DFT results

pyrite PtN2; DFT (r2SCAN); per-axis rms displacement of Pt atoms from equilibrium at 298 K: 0.037 angstrom; per-axis rms displacement of N atoms from equilibrium at 298 K: 0.050 angstrom
CsK2Sb (Fm-3m); r2SCAN+rVV10; per-axis rms displacement of Cs atoms from equilibrium at 298 K: 0.214 angstrom; per-axis rms displacement of K atoms from equilibrium at 298 K: 0.177 angstrom; per-axis rms displacement of Sb atoms from equilibrium at 298 K: 0.139 angstrom
orthorhombic Sr2SnSe3F2 (Pnma); DFT (r2SCAN); per-axis rms displacement of Sr atoms from equilibrium at 298 K: 0.102 angstrom; per-axis rms displacement of Sn atoms from equilibrium at 298 K: 0.101 angstrom; per-axis rms displacement of Se atoms from equilibrium at 298 K: 0.116 angstrom; per-axis rms displacement of F atoms from equilibrium at 298 K: 0.111 angstrom
rhombohedral BaCu2Ga (R-3m); DFT (r2SCAN); per-axis rms displacement of Ba atoms from equilibrium at 298 K: 0.131 angstrom; per-axis rms displacement of Cu atoms from equilibrium at 298 K: 0.107 angstrom; per-axis rms displacement of Ga atoms from equilibrium at 298 K: 0.122 angstrom
skutterudite EuFe4P12; DFT (r2SCAN); per-axis rms displacement of Eu atoms from equilibrium at 298 K: 0.071 angstrom; per-axis rms displacement of Fe atoms from equilibrium at 298 K: 0.050 angstrom; per-axis rms displacement of P atoms from equilibrium at 298 K: 0.060 angstrom
tetragonal CsMnP (P4/nmm); r2SCAN+rVV10; per-axis rms displacement of Cs atoms from equilibrium at 298 K: 0.123 angstrom; per-axis rms displacement of Mn atoms from equilibrium at 298 K: 0.096 angstrom; per-axis rms displacement of P atoms from equilibrium at 298 K: 0.098 angstrom
cubic Ir3Ge7 (Im-3m); DFT (r2SCAN); per-axis rms displacement of Ir atoms from equilibrium at 298 K: 0.054 angstrom; per-axis rms displacement of Ge atoms from equilibrium at 298 K: 0.070 angstrom
eta-carbide-type Ti3Zn3O; DFT (r2SCAN); per-axis rms displacement of Ti atoms from equilibrium at 298 K: 0.069 angstrom; per-axis rms displacement of Zn atoms from equilibrium at 298 K: 0.077 angstrom; per-axis rms displacement of O atoms from equilibrium at 298 K: 0.069 angstrom
orthorhombic SrGa2B2O7 (Cmcm); DFT (r2SCAN); per-axis rms displacement of Sr atoms from equilibrium at 298 K: 0.093 angstrom; per-axis rms displacement of Ga atoms from equilibrium at 298 K: 0.077 angstrom; per-axis rms displacement of B atoms from equilibrium at 298 K: 0.091 angstrom; per-axis rms displacement of O atoms from equilibrium at 298 K: 0.100 angstrom
trigonal Na2Pt(OH)6 (P-3); r2SCAN+rVV10; per-axis rms displacement of Na atoms from equilibrium at 298 K: 0.114 angstrom; per-axis rms displacement of Pt atoms from equilibrium at 298 K: 0.084 angstrom; per-axis rms displacement of O atoms from equilibrium at 298 K: 0.107 angstrom; per-axis rms displacement of H atoms from equilibrium at 298 K: 0.160 angstrom
Gd2NBr3 (P-1); r2SCAN+rVV10; per-axis rms displacement of Gd atoms from equilibrium at 298 K: 0.100 angstrom; per-axis rms displacement of N atoms from equilibrium at 298 K: 0.099 angstrom; per-axis rms displacement of Br atoms from equilibrium at 298 K: 0.132 angstrom
rhombohedral TeO3 (R-3c); DFT (r2SCAN); per-axis rms displacement of Te atoms from equilibrium at 298 K: 0.048 angstrom; per-axis rms displacement of O atoms from equilibrium at 298 K: 0.073 angstrom
rhombohedral Li8PuO6 (R-3); DFT (r2SCAN); per-axis rms displacement of Li atoms from equilibrium at 298 K: 0.114 angstrom; per-axis rms displacement of Pu atoms from equilibrium at 298 K: 0.062 angstrom; per-axis rms displacement of O atoms from equilibrium at 298 K: 0.087 angstrom
orthorhombic CsSeCN (Pnma); r2SCAN+rVV10; per-axis rms displacement of Cs atoms from equilibrium at 298 K: 0.180 angstrom; per-axis rms displacement of C atoms from equilibrium at 298 K: 0.168 angstrom; per-axis rms displacement of N atoms from equilibrium at 298 K: 0.199 angstrom; per-axis rms displacement of Se atoms from equilibrium at 298 K: 0.190 angstrom
elpasolite Rb2NaAlF6 (Fm-3m); DFT (r2SCAN); per-axis rms displacement of Rb atoms from equilibrium at 298 K: 0.108 angstrom; per-axis rms displacement of Na atoms from equilibrium at 298 K: 0.106 angstrom; per-axis rms displacement of Al atoms from equilibrium at 298 K: 0.083 angstrom; per-axis rms displacement of F atoms from equilibrium at 298 K: 0.110 angstrom
orthorhombic Y3Zn11 (Immm); DFT (r2SCAN); per-axis rms displacement of Y atoms from equilibrium at 298 K: 0.088 angstrom; per-axis rms displacement of Zn atoms from equilibrium at 298 K: 0.101 angstrom
triclinic LiCdBO3 (P-1); DFT (r2SCAN); per-axis rms displacement of Li atoms from equilibrium at 298 K: 0.109 angstrom; per-axis rms displacement of Cd atoms from equilibrium at 298 K: 0.094 angstrom; per-axis rms displacement of B atoms from equilibrium at 298 K: 0.083 angstrom; per-axis rms displacement of O atoms from equilibrium at 298 K: 0.097 angstrom
orthorhombic CrSnO(BO3) (Pnma); r2SCAN+U; per-axis rms displacement of Cr atoms from equilibrium at 298 K: 0.061 angstrom; per-axis rms displacement of Sn atoms from equilibrium at 298 K: 0.077 angstrom; per-axis rms displacement of B atoms from equilibrium at 298 K: 0.072 angstrom; per-axis rms displacement of O atoms from equilibrium at 298 K: 0.079 angstrom
rhombohedral Na4BiIn3S8 (R-3m); DFT (r2SCAN); per-axis rms displacement of Na atoms from equilibrium at 298 K: 0.135 angstrom; per-axis rms displacement of Bi atoms from equilibrium at 298 K: 0.091 angstrom; per-axis rms displacement of In atoms from equilibrium at 298 K: 0.097 angstrom; per-axis rms displacement of S atoms from equilibrium at 298 K: 0.097 angstrom
cubic (H3O)2KAlF6 (Pa-3); DFT (r2SCAN); per-axis rms displacement of K atoms from equilibrium at 298 K: 0.131 angstrom; per-axis rms displacement of Al atoms from equilibrium at 298 K: 0.102 angstrom; per-axis rms displacement of O atoms from equilibrium at 298 K: 0.140 angstrom; per-axis rms displacement of H atoms from equilibrium at 298 K: 0.169 angstrom; per-axis rms displacement of F atoms from equilibrium at 298 K: 0.138 angstrom
KSbO3-type La3Ir3O11; DFT (r2SCAN); per-axis rms displacement of La atoms from equilibrium at 298 K: 0.077 angstrom; per-axis rms displacement of Ir atoms from equilibrium at 298 K: 0.055 angstrom; per-axis rms displacement of O atoms from equilibrium at 298 K: 0.080 angstrom
monoclinic YCuS2 (P2/m); DFT (r2SCAN); per-axis rms displacement of Y atoms from equilibrium at 298 K: 0.084 angstrom; per-axis rms displacement of Cu atoms from equilibrium at 298 K: 0.119 angstrom; per-axis rms displacement of S atoms from equilibrium at 298 K: 0.085 angstrom
orthorhombic TiSn7O16 (Immm); DFT (r2SCAN); per-axis rms displacement of Ti atoms from equilibrium at 298 K: 0.065 angstrom; per-axis rms displacement of Sn atoms from equilibrium at 298 K: 0.055 angstrom; per-axis rms displacement of O atoms from equilibrium at 298 K: 0.073 angstrom
Th2S3-type Ti2O3 (Pnma); r2SCAN+U; per-axis rms displacement of Ti atoms from equilibrium at 298 K: 0.055 angstrom; per-axis rms displacement of O atoms from equilibrium at 298 K: 0.062 angstrom